With r²SCAN+rVV10, we obtain for a surface Al atom (bonded to 3 O, and to Cl of the adsorbate; 0.5 Å above the adsorbate-free surface's top heavy atom) beside reacted SiCl4 (split into Cl3Si (on Al and O) and Cl (on Al)) on Al₂O₃(0001) (α phase, clean surface) (adsorbate coverage of 0.73 per nm²) (remark: other products may be lower) a shortest Al–O bond length of 1.75 angstrom, a longest Al–O bond length of 1.78 angstrom and an Al(surface)-Cl(adsorbate) bond distance of 2.14 angstrom.